First-principles data

| Formula | Space group | System | Theory | Remark | Substitution energy [eV] |
|---|---|---|---|---|---|
| Ta3Mo3CN3 | P4mm | V substituting for Mo (next to 2 N), 1 in 12 | r²SCAN | - | -0.37 |
| CuBC4N4 | P-43m | As substituting for B, 1 in 4 | HSE | - | 4.34 |
| Br4F2Rb2Ta | No. 12 | selenium-on-bromine substitution (SeBr) (site 2 of 2), 1 out of 16 | PET-OMAD-S (machine-learned potential) | - | 0.21 |
| Bi2Sb2Se3Te3 | - | iodine-on-selenium substitution (ISe) (3-fold site) in a sheet, 1 out of 6 | optB86b-vdW | doubtful: it includes the strain energy of another functional's geometry | -0.11 |
| La3HfBi5 | P63/mcm | Ta substituting for Hf, 1 in 4 | r2SCAN+SOC | doubtful: it includes the strain energy of another functional's geometry | 1.52 |
| CGe2Si3 | No. 156 | tin-on-germanium substitution (SnGe) (site 1 of 2), 1 out of 8 | r²SCAN | - | 1.25 |
| ilmenite-type ZnSnO3 | R-3 | Sc substituting for Zn, 1 in 8 | MACE-MPA-0 (machine-learned potential) | - | -4.92 |
| YScCu2O4 | P-3m1 | Ag substituting for Cu, 1 in 8 | DFT-LDA | doubtful: it includes the strain energy of another functional's geometry | 0.39 |
| Pt2Si | No. 157 | iridium-on-platinum substitution (IrPt) (11-fold site), 1 out of 18 | GGA-PBEsol | - | 0.70 |
| HfS6Zr2 | No. 148 | niobium-on-hafnium substitution (NbHf), 1 out of 4 | r2SCAN+D3(BJ) | doubtful | 2.48 |
| Y2MnS4 | Cmc21 | O substituting for S (site 4 of 4), 1 in 16 | r²SCAN | not the ground state | -1.87 |
| GaLiO6Pb2 | No. 162 | indium-on-lead substitution (InPb), 1 out of 6 | r²SCAN | doubtful: it includes the strain energy of another functional's geometry | -0.23 |
| Ca3InNSb2 | No. 71 | silicon-on-antimony substitution (SiSb), 1 out of 10 | DFT-LDA | doubtful: it includes the strain energy of another functional's geometry | 1.93 |
| In2Pt3 | No. 194 | aluminum-on-indium substitution (AlIn) (site 1 of 3), 1 out of 16 | r2SCAN+SOC | doubtful: it includes the strain energy of another functional's geometry | -0.78 |
| Ta3Al2C | P4132 | Sc substituting for Ta, 1 in 12 | GGA-PBEsol | - | 0.06 |
| BeSnPAs | I212121 | Ga substituting for Sn, 1 in 8 | SevenNet-0 (machine-learned potential) | - | -0.33 |
| As3La2NiRh4 | No. 21 | lead-on-arsenic substitution (PbAs) (4-fold site), 1 out of 9 | rVV10 | doubtful: it includes the strain energy of another functional's geometry | 1.70 |
| CrB-type BMn | - | zirconium-on-manganese substitution (ZrMn), 1 out of 12 | GGA-PBEsol | - | 1.05 |
| fcc Rh | - | substitutional scandium impurity (ScRh), 1 out of 27 | r²SCAN | - | -2.24 |
| Ag3PSe4 | Pmn21 | Te substituting for P, 1 in 4 | r²SCAN | - | 1.27 |
| GeN2Zr3 | No. 194 | niobium-on-zirconium substitution (NbZr) (3-fold site), 1 out of 18 | GGA-PBEsol | - | 1.00 |
| C2SiTi3 | No. 194 | hafnium-on-titanium substitution (HfTi) (3-fold site), 1 out of 24 | HSE | doubtful: it includes the strain energy of another functional's geometry | 0.38 |
| β-KP2SbSe6 | P21 | Ba substituting for K, 1 in 4 | r2SCAN+rVV10 | doubtful: it includes the strain energy of another functional's geometry | -1.55 |
| As2BaCaCd | No. 36 | lanthanum-on-barium substitution (LaBa), 1 out of 6 | GGA-PBEsol | doubtful | 0.46 |
| B6Y | No. 221 | potassium-on-yttrium substitution (KY), 1 out of 4 | r²SCAN | doubtful | 1.11 |
| CMg2OSc6 | No. 225 | cadmium-on-magnesium substitution (CdMg), 1 out of 6 | HSE | - | -0.97 |
| zincblende SZn | - | nickel-on-zinc substitution (NiZn), 1 out of 16 | r2SCAN+rVV10 | doubtful: the run may have ended in a false, metastable or unconverged electronic or spin state | 1.90 |
| Cd3S4Zn | No. 156 | gallium-on-zinc substitution (GaZn) (site 1 of 2), 1 out of 6 | r²SCAN | - | 1.41 |
| rocksalt SeSn | No. 225 | tantalum-on-tin substitution (TaSn), 1 out of 16 | GGA-PBEsol | doubtful | 1.67 |
| tetragonal Al2 As3 B1 | I-4m2 | zinc-for-boron substitution, 1 in 5 | GGA-PBEsol | - | -1.41 |
| GeN2OSi | No. 25 | sulfur-on-nitrogen substitution (SN) (next to 1 Ge and 2 Si), 1 out of 16 | r2SCAN+D3(BJ)-ATM | - | 2.40 |
| GeNi2Pt4Si2 | No. 6 | arsenic-on-silicon substitution (AsSi) (site 2 of 2), 1 out of 8 | DFT-LDA | doubtful: it includes the strain energy of another functional's geometry | 1.97 |